1. Te₂I [P4/nmm, no. 129]: r2SCAN+rVV10 electronic DOS g(EF) 0.264 per eV per atom
2. RhGeAs [Pmn2₁, no. 31]: DFT-r2SCAN electronic DOS g(EF) 0.193 per eV per atom
3. DyNiSi [Pnma, no. 62]: DFT-r2SCAN electronic DOS g(EF) 0.575 per eV per atom